DFT results

crystal; space group; theory; result
Pb6BiSb2I3; C2/m; r2SCAN+rVV10; "average Bader charge of Pb 0.64 e; average Bader charge of Bi -0.64 e; average Bader charge of Sb -0.74 e; average Bader charge of I -0.57 e"
Mo6SrTe8; R-3; r2SCAN+rVV10; "average Bader charge of Sr 1.48 e; average Bader charge of Mo 0.58 e; average Bader charge of Te -0.62 e"
AsBaPt; P2_13; r2SCAN+rVV10; "average Bader charge of Ba 1.29 e; average Bader charge of Pt -0.88 e; average Bader charge of As -0.41 e"
BaSr2SnS4; Imma; r2SCAN+rVV10; "average Bader charge of Ba 1.44 e; average Bader charge of Sr 1.52 e; average Bader charge of Sn 1.04 e; average Bader charge of S -1.38 e"
Mn2NiSn3; Cmmm; DFT (r2SCAN); "average Bader charge of Mn 0.34 e; average Bader charge of Ni -0.43 e; average Bader charge of Sn -0.09 e"
BeLa3S7Ti; P6_3; DFT (r2SCAN); "average Bader charge of La 1.94 e; average Bader charge of Be 1.68 e; average Bader charge of Ti 1.66 e; average Bader charge of S -1.31 e"
F6Hg2Re; Cmmm; r2SCAN+rVV10; "average Bader charge of Hg 0.49 e; average Bader charge of Re 2.90 e; average Bader charge of F -0.65 e"
C14 Ru2Yb; -; DFT (r2SCAN); "average Bader charge of Yb 1.39 e; average Bader charge of Ru -0.70 e"
Ba2VSe4; P21/m; r2SCAN+rVV10; "average Bader charge of Ba 1.47 e; average Bader charge of V 1.38 e; average Bader charge of Se -1.08 e"
CuSi; Immm; DFT (r2SCAN); "average Bader charge of Cu -0.08 e; average Bader charge of Si 0.08 e"
Prussian blue analogue C6FeK2N6Ni; -; DFT (r2SCAN); "average Bader charge of K 0.93 e; average Bader charge of Ni 1.40 e; average Bader charge of Fe 1.04 e; average Bader charge of C 0.81 e; average Bader charge of N -1.53 e"
C2H8N2; P2_1/c; r2SCAN+rVV10; "average Bader charge of C 0.36 e; average Bader charge of H 0.20 e; average Bader charge of N -1.15 e"
NiPtSe4; P2/m; r2SCAN+rVV10; "average Bader charge of Ni 0.50 e; average Bader charge of Pt 0.15 e; average Bader charge of Se -0.16 e"
FeTaZr; Imma; DFT (r2SCAN); "average Bader charge of Zr 1.28 e; average Bader charge of Ta -0.33 e; average Bader charge of Fe -0.95 e"
Cl10Mn3Rb4; I4/mmm; r2SCAN+U+rVV10; "average Bader charge of Rb 0.88 e; average Bader charge of Mn 1.46 e; average Bader charge of Cl -0.79 e"
FeSe2; Pa-3; DFT (r2SCAN); "average Bader charge of Fe 0.62 e; average Bader charge of Se -0.31 e"